| compound | symmetry | case | method | defect formation energy [eV] |
|---|---|---|---|---|
| NiC₂N₂S₂ | C2/m | neutral N antisite on the S site, 42-atom supercell, elemental reference states | r2SCAN+rVV10 | 1.88 |